Calculations on Pb2 S1 Te3 Zn2 in Pm, no. 6 with WC yield a hole mass (harmonic mean over directions) of 0.359 m_e.
With PBEsol, we obtain for Al1 La1 Pd2 in R-3m, no. 166 a volume of 20.2 Å³ per atom.
With PBEsol, we obtain for Sr4PbTe3Se2 in Cm a static permittivity of 20.7.
With PBEsol, we obtain for Hf2SnSb3 in P-4m2 a volume of 23.2 Å³ per atom.
Calculations on Cu1 Si1 Sr2 in Amm2, no. 38 with rev-vdW-DF2 yield an energy of formation of -0.27 eV per atom.
Calculations on Cd1 Mg3 Te4 in P-43m, no. 215 (uniaxial [111] strain of -1%) with PET-MAD-S 1.6 (machine-learned potential) yield an energy relative to the unstrained cell of 0.447 meV/atom and a uniaxial stress, positive in tension of -0.442 GPa.
With r2SCAN, we obtain for C1 Ge4 Si1 in I-4m2, no. 119 (at 3 GPa) (remark: without LO-TO splitting) a top optical phonon of 559 cm⁻¹.
With r2SCAN, we obtain for NbV2Ga3 in C2/m a density of states within about 0.2 eV of the Fermi level of 0.606 states/eV per atom.